DFT results

We ran r2SCAN+D3(BJ)+SOC on 1T-vanadium diselenide in P3̄m1 ((0001) in-plane biaxial strain of +1.6%) and found that its density of states within about 0.2 eV of the Fermi energy is 0.549 states/eV per atom, its max. atomic spin moment ms is 1.354 Bohr magnetons and its largest orbital moment magnitude on any atom is 0.026 Bohr magnetons.

When MoTeS₄ in P2/m ((100) in-plane biaxial strain of +2%) is calculated with DFT (r2SCAN), the density of states within about 0.2 eV of the Fermi energy is 0.176 states/eV per atom, the spin polarisation near the Fermi level is 99.87 % and the max. atomic spin moment ms is 1.769 Bohr magnetons.

When Nb₂V₂CN₃ in P2/m is calculated with hybrid DFT (HSE06), the density of states within about 0.2 eV of the Fermi energy is 0.336 states/eV per atom.

When CuPd₂Al₄ in Cmmm is calculated with hybrid DFT (HSE06), the density of states within about 0.2 eV of the Fermi energy is 0.221 states/eV per atom.

We ran r2SCAN+D3(BJ) on Ti₂MoS₄Se₂ in P6̄m2 and found that its density of states within about 0.2 eV of the Fermi energy is 0.392 states/eV per atom.

When MgZnSi in F4̄3m (cell parameters taken from MgZnGa) is calculated with AM05, the density of states within about 0.2 eV of the Fermi energy is 0.189 states/eV per atom and the mean Fermi velocity ⟨vF⟩ is 7.724 10⁵ m/s.

We ran MS0 on LaRh2Si2C in I4/mmm and found that its density of states within about 0.2 eV of the Fermi energy is 0.430 states/eV per atom.

When Hf₂ZnN in P6₃/mmc (P = 6 GPa) is calculated with hybrid DFT (HSE06), the density of states within about 0.2 eV of the Fermi energy is 0.270 states/eV per atom.

When LaMg₆In₂ in P4/mmm (cell parameters taken from SrMg₆In₂) is calculated with DFT (PBEsol), the density of states within about 0.2 eV of the Fermi energy is 0.465 states/eV per atom.

When tetragonal SrCuO₂ ((001) in-plane biaxial strain of -1.6%) is calculated with DFT (r2SCAN), the density of states within about 0.2 eV of the Fermi energy is 0.164 states/eV per atom, the mean Fermi velocity ⟨vF⟩ is 7.176 10⁵ m/s, the strain energy Es is 8.104 meV/atom and the mean in-plane stress (negative in compression) is -6.361 GPa.

When ordered Ba₀.₅Ca₀.₅Cu₂Si₂ in Cmmm (cell parameters taken from BaCaAu₄Si₄) is calculated with DFT-LDA, the density of states within about 0.2 eV of the Fermi energy is 0.396 states/eV per atom.

We ran DFT (PBEsol) on HfPdCuSi₂ in I4̄m2 and found that its density of states within about 0.2 eV of the Fermi energy is 0.266 states/eV per atom, its Hill shear modulus is 69.65 GPa, its E_Hill is 184.3 GPa, its single-crystal elastic constant C11 is 223.1 GPa, its single-crystal elastic constant C12 is 141.0 GPa and its single-crystal elastic constant C13 is 141.2 GPa.